Computed values

formula & space group & system & method & result \\
\hline
NaLiBi$_{2}$Te$_{4}$ & I$\bar{4}$m2, No. 119 & m/n superlattice, m = 1, n = 1 & r²SCAN & average electron effective mass 0.07 m₀ \\
SrBaHfZrO$_{6}$ & P4/mmm, No. 123 & m/n superlattice, m = 2, n = 2 & MACE-MPA-0 (machine-learned potential) & average volume per atom 14.8 Å³/atom \\